First-principles data

Compound & Case & Functional & Remark & Momentum-transport cross section for collisions at 100 eV [Å²] & Momentum-transport cross section for collisions at 300 eV [Å²] & Momentum-transport cross section for collisions at 1000 eV [Å²] & Momentum-transport cross section for collisions at 3000 eV [Å²] \\
\hline
isolated neutral S–Pb diatomic system & lowest electronic state obtained, classical binary collision, repulsive part of the potential only, energy in the centre-of-mass frame & scalar-relativistic ωB97M-V & not checked against measurements & 4.48 & 2.76 & 1.49 & 0.753 \\